DFT results

PBEsol on r2SCAN+rVV10 geometries predicts that RP-phase Sr₄Ti₃O₁₀ with 2 Zr_Ti per 2 f.u. (minimum-energy arrangement found, unstressed, space group P21/c, Ruddlesden-Popper parent axes a ≤ b) (remark: not checked against measurements; the Ruddlesden-Popper cell can't hold tilts that may lower it) has an a-axis Born effective charge averaged over the Zr atoms of 6.01 e, an average Born dynamical charge of Zr along b of 6.01 e, an average c-axis Born charge of zirconium of 6.10 e, an a-axis Born effective charge averaged over the O atoms of -2.93 e, an average Born dynamical charge of O along b of -2.93 e and an average c-axis Born charge of oxygen of -2.84 e.